Simulation summary

ZrSiO₄ (I4₁/amd), defect pair of F replacing O and the H interstitial (F_{O}–Hᵢ), charge -1, spin 1/2, about C1 symmetry, nucleus: Zr with 7 O at 2.19 to 2.35 Å and 1 F at 2.30 Å, with the most spin | HSE06 | atomic spin population (Voronoi partitioning) 0.702 electrons | PAW-sphere s spin population of the atom 0.070 electrons | p-projected spin magnetization within the atom's PAW sphere -0.003 electrons | N_d↑ − N_d↓ in the atom's PAW sphere 0.556 electrons | f-electron spin density integrated over the atomic PAW sphere 0.001 electrons
oxygen vacancy in amorphous indium–gallium oxide (In:Ga atomic ratio 1:2), 180-atom sample no. 3 | r2SCAN + transition-state theory (remark: a learned potential made the glass; not checked against measurements) | log₁₀(D₀ / cm² s⁻¹) for charge state +2, 100–400 °C -0.7
(Sc, V) co-doped rutile TiO₂ with 1 Sc and 1 V on Ti sites in 16 formula units, lowest arrangement found, stress-free, space group Cm, the ideal rutile cell's axes a ≤ b | PBEsol (remark: the same calculation in PBEsol on the r2SCAN+rVV10 structure missed its lab check) | a-axis high-frequency permittivity ε_∞ 7.12 | ε_∞ along b 7.12 | ε_∞ along c 8.45
ZnO, defect pair of Al replacing Zn and Sn replacing Zn (Al_{Zn}–Sn_{Zn}), charge +1, Cs symmetry, local vibrational mode: the 3rd highest of 7 | RPBE at r2SCAN's lattice (remark: its lab check passed, but had no case like this; the structure may be metastable in r2SCAN) | harmonic vibrational wavenumber 694 cm-1
water-induced Ge–O bond scission in the SiGe-oxide model cluster Ge(OH)₃-OSiH₃ in aqueous media, 4 further explicit waters, in pure water, associative path | PBE0-D3(BJ)/SMD//B3LYP-D4 (remark: this method missed its lab check) | ΔG‡(25 °C, largest rise from reactants or any earlier minimum) 49.0 kJ mol⁻¹ | log10 of the Eyring rate constant per bond (s⁻¹) in pure water at 25 °C 4.2
amorphous InGaO_x (In/Ga = 3/1), H atom (of a hydroxyl; nearest O at 0.972 and 2.05 Å; its O has In at 2.19 Å (which has 5 O), In at 2.21 Å (6 O)) at interstitial H (charge +1; as a hydroxyl; nearest metals In at 2.4 Å, In at 2.6 Å, Ga at 2.8 Å, In at 2.8 Å and In at 3.0 Å) | r2SCAN (remark: such values missed their lab check, which had only other elements; a learned potential made the glass; includes a lasting rearrangement of the glass) | ²H quadrupole coupling constant C_Q 0.277 MHz | electric field gradient asymmetry parameter 0.04
Co on Pd's site in free-standing monolayer PdS2 (pentagonal) | r2SCAN+rVV10 (remark: such values missed their lab check) | acceptor level (0/-) above E_v 1.84 eV | acceptor level (0/-) below E_c -0.40 eV | ε(0/-1) vs. vacuum -3.92 eV
aqueous cleavage of the Ge-O bond of Ge(GeH3)3-OH (a cluster model of germanium) by HF2⁻, 3 further explicit waters, etchant at 1 mol/L, an alternative to the lowest path found, associative path | ωB97M-V/SMD//B3LYP-D4 (remark: this method missed its lab check; rough, as a constrained structure stands in for a saddle) | ΔG‡(25 °C, largest rise from reactants or any earlier minimum) 53.2 kJ mol⁻¹
InN:Ge (P63mc, [Ge] = 2.0×10²¹ cm⁻³, 6.25% of In sites), periodic array of neutral dopants, at the undoped r2SCAN lattice, no spin-orbit coupling | TASK on r2SCAN geometries (remark: the same calculation in HSE06 missed its lab check) | ε_F − ε_v 2.445 eV | optical band gap widening 2.133 eV | electron optical effective mass 0.528 m₀ | ω_p (unscreened) 2.29 eV
m-HfO₂, defect pair of C replacing O and Lu replacing Hf (C_{O}–Lu_{Hf}), charge +3, on the O site with 3 Hf at 2.04 to 2.14 Å, atom: O with 3 Hf at 2.13 to 2.25 Å and 1 Lu at 2.21 Å, 2.2 Å from the defect | r2SCAN | QTAIM atomic charge of O in the ground state -1.36 e | defect-induced change in the Bader charge on oxygen 0.00 e
amorphous InGaZnO₄ with a surface OH density of 6.9 nm⁻², band of the bend of OH bonded to Ga and In (the highest in wavenumber of 4 such; one mode per cell) at the reacting site before the step O-H* + WF6 → O-WF5* + HF, 1.2 nm² cell | PBEsol (remark: not checked against measurements; one small patch, and a learned potential made the glass; rough, from few k-points) | infrared intensity per cell, sum of the two in-plane polarizations 130 km/mol
gaseous MnEt(CO)5, name: pentacarbonyl(ethyl)manganese | B2GP-PLYP-D3(BJ)//ωB97X-D3(BJ) (remark: not checked against measurements) | AEA 0.78 eV | anion vertical detachment energy 2.21 eV
hydroxylated (101) face of α-cristobalite SiO₂ with 4.9 OH nm⁻² present as single silanols, band of the bend of OH bonded to Si (the lower in wavenumber of 2 such; one mode per cell) at the reacting site after the step O-HfCl3* + iPrOH → O-HfCl2(OiPr)* + HCl (earlier: HfCl4 binds at O-H and loses Cl as HCl), 1.6 nm² cell | rev-vdW-DF2 (remark: not checked against measurements; the product may have lower forms) | I_IR per cell (E ⊥ surface) 86 km/mol
the reaction H2O2* → 2 OH* on Rh(111) precovered with 1.9 (MeCp) per nm², 1.57 nm² cell | r2SCAN+rVV10//rev-vdW-DF2 (remark: not checked against measurements; the slab's lower magnetic state isn't used) | energy change of the surface reaction, each species adsorbed on its own -3.08 eV
low-k organosilicate glass (SiCOH) with a 1:3 CH3:Si ratio (Si₃₀C₁₀O₅₅H₃₀ supercell), reaction Si-O + CH3OH → Si-OCH3 + H-O of one molecule with one Si-O bond, at one 1.6 Å bond picked as typical, with the attacked Si bonded to 4 O, and the leaving O to 2 Si at an angle of 147° to the bond | r2SCAN on r2SCAN+rVV10 geometries (remark: barely checked against measurements; the glass is a bond-switching model; probably about 0.2 eV too low, to judge by coupled cluster on molecules; leaves out any barrier to the bond's final parting) | energy of the transition state with respect to the separated reactants (free molecule and glass) 2.02 eV | energy barrier relative to the most stable pre-reaction complex at the bond 2.07 eV
adsorbed Ti monomer on compressively strained Ta(110) (1.5%, biaxial) | r2SCAN+rVV10 (remark: this method missed its lab check on metal adatoms; functionals disagree on its spin) | energy change on adsorbing an isolated atom on the surface (negative if bound) -4.667 eV